DFT results

formula; symmetry; system; method; remark; result
hexagonal moly disilicide; -; F_{i} center; HSE06; "a lower state may be missing; a further charge may be stable; this method missed its lab check"; "highest stable charge q 1 e; lowest stable defect charge state -1 e"
methylated amorphous SiO2 (a model of SiOCH), with 2.8 Si-CH3 and 1.4 OH per nm²; -; "reaction O-H* + Ru(EtCp)2 → O-Ru(EtCp)* + EtCpH (Ru(EtCp)2 = bis(ethylcyclopentadienyl)ruthenium) at a full inhibitor layer of (dimethylamino)dimethyl(3,3,3-trifluoropropyl)silane (bound by SiMe2(C2H4CF3)(NMe2) + H* → SiC5H10F3* + C2H7N; 0.7 per nm²), 1.45 nm² cell, gas at 10 Pa"; transition-state theory on rev-vdW-DF2//r2SCAN+rVV10; "not checked against measurements; an unconfirmed saddle; includes a rearrangement of the surface; one patch of a glass that a learned potential made; the slab may have a lower form; with estimated vibrations"; "Arrhenius Ea of the reaction from the adsorbed state at 250 °C 2.44 eV; lg(k/s⁻¹) for the reaction starting from the adsorbed state, 250 °C -10.3; log10 of the back-reaction rate constant in s⁻¹ at 250 °C 6.5; log10 of the reaction probability per surface collision at 250 °C -23.6"
reaction NbO2F(g) → NbO2(g) + F(g); -; -; r2SCAN-D4//ωB97X-D3(BJ); not checked against measurements; bond dissociation energy at 0 K 6.08 eV
MoP; P-6m2; free-standing 0.8 nm thick (0001) film, 5 atomic layers, both faces Mo-terminated, with 5.5 H atoms/nm² adsorbed in an ordered layer on the top face, 300 K, current along [11-20]; RPBE on rescaled r2SCAN geometries; "not checked against measurements; functionals differ widely on its moments"; "ballistic conductance per width G/W at -0.2 eV relative to the Fermi level 7.42 G₀/nm; ballistic conductance per width G/W at -0.1 eV relative to the Fermi level 7.90 G₀/nm; ballistic conductance per width G/W at +0.1 eV relative to the Fermi level 5.43 G₀/nm; ballistic conductance per width G/W at +0.2 eV relative to the Fermi level 5.04 G₀/nm"